According to SCAN, monoclinic YAl₃P₂N₂ [Cm, monoclinic] (remark: doubtful: it includes the strain energy of another functional's geometry) has a mixing energy relative to YAl₃N₄ and YAl₃P₄ in the Cm structure of 47.05 meV per atom.